Simulation summary

At the hybrid DFT (HSE06) level, monoclinic LaYSi2O7 (C2/c, No. 15) (C2 order with 33% unlike pairs) shows a computed energy band gap of 6.39 eV.

According to hybrid DFT (HSE06), a 2D form of Hf4ZrSe10 (+3% biaxial strain in its plane) has a computed energy band gap of 1.73 eV.

According to hybrid DFT (HSE06), triclinic MgCdHg4S2Se4 (P1, No. 1) has a computed energy band gap of 0.84 eV.

At the hybrid DFT (HSE06) level, tetragonal MgHfYAg (P4mm, No. 99) (on the lattice of MgHfZrAg) shows a computed energy band gap of 0.00 eV.

At the hybrid DFT (HSE06) level, SnPbGe4Si10 (Amm2) (+1.5% biaxial strain in the (010) plane, other dimensions held) shows a computed energy band gap of 0.91 eV.

According to DFT (r2SCAN), monoclinic Ca2WTiO6 (C2/m, No. 12) has a computed energy band gap of 0.00 eV.

At the DFT (PBEsol) level, orthorhombic CaGaNO (Pca21, No. 29) shows a computed energy band gap of 1.90 eV.

At the hybrid DFT (HSE06) level, Zn4MnSe4Te (I-4) shows a computed energy band gap of 2.11 eV.

According to vdW-DF, rhombohedral Sc3Ru4Sb (R-3m, No. 166) has a computed energy band gap of 0.00 eV.

According to hybrid DFT (HSE06), monoclinic BaSeP2O8 (C2/m, No. 12) has a computed energy band gap of 4.40 eV.

At the hybrid DFT (HSE06) level, rhombohedral GeSi7 (R-3m, No. 166) (+2.4% biaxial strain in the (0001) plane) shows a computed energy band gap of 0.00 eV.

According to DD-RSH-CAM, SrBi2HfO6 (R3) has a computed energy band gap of 4.90 eV.

According to r2SCAN-L, tetragonal CoNi5 (P4/mmm, No. 123) has a computed energy band gap of 0.00 eV.

At the hybrid DFT (HSE06) level, orthorhombic Sn3GeO8 (Immm, No. 71) (-2.4% biaxial strain in the (001) plane, other dimensions held) shows a computed energy band gap of 3.63 eV.

According to HISS, monoclinic Y2Mn2Ga2B (C2/m, No. 12) (remark: doubtful: it relaxed to a cell whose proportions differ from the given one's by over 8%) has a computed energy band gap of 0.00 eV.

At the GAM level, tetragonal Pb2CuO2Cl2 (I4/mmm, No. 139) shows a computed energy band gap of 0.00 eV.

At the hybrid DFT (HSE06) level, In7AlSb8 (Amm2) (-2% uniaxial strain along [010]) shows a computed energy band gap of 0.47 eV.

At the HSEsol+SOC level, orthorhombic MoCoSi (Pnma, No. 62) shows a computed energy band gap of 0.00 eV.

According to HLE17, monoclinic TiMoPd4 (C2/m, No. 12) has a computed energy band gap of 0.00 eV.

At the hybrid DFT (HSE06) level, trigonal In3Al3P4As2 (P3m1, No. 156) (+2% biaxial strain in the (0001) plane) shows a computed energy band gap of 1.70 eV.

According to AM05, In3As2Sb (P-3m1) (+1.2% uniaxial strain along [0001]) has a computed energy band gap of 0.00 eV.

According to r2SCAN0, tetragonal AgScSe2 (P42/m, No. 84) has a computed energy band gap of 4.11 eV.

At the hybrid DFT (HSE06) level, trigonal Ga3Sb4BN8 (P3m1, No. 156) (on the lattice of Ga3Al4BN8) shows a computed energy band gap of 0.00 eV.

At the TPSSh level, trigonal YSc4AlN6 (P3m1, No. 156) shows a computed energy band gap of 0.76 eV.

At the GW (G0W0 from r2SCAN) level, rhombohedral Ge3Si3N8 (R3, No. 146) shows a computed energy band gap of 5.16 eV.

At the TPSS level, hexagonal AuZn5 (P-62m, No. 189) shows a computed energy band gap of 0.00 eV.

According to DSH, monoclinic MgSbTe2Br (C2/m, No. 12) (on the lattice of MgSbTe2I) has a computed energy band gap of 1.85 eV.

At the HSE12s level, orthorhombic PdCo2PtGe2 (Amm2, No. 38) (at 1.5 GPa) shows a computed energy band gap of 0.00 eV.

At the rSCAN level, cubic zinc diselenide (ZnSe2) (Fm-3m, No. 225) shows a computed energy band gap of 0.00 eV.

At the hybrid DFT (HSE06) level, monoclinic NiSiS2Se (C2/m, No. 12) (on the lattice of PdSiS2Se) shows a computed energy band gap of 2.17 eV.

At the DFT (PBEsol) level, tetragonal Fr2NiH4 (I4/mmm, No. 139) shows a computed energy band gap of 0.94 eV.

According to LC-ωPBE, CsSbN2 (Fd-3m) (at 2 GPa) has a computed energy band gap of 7.42 eV.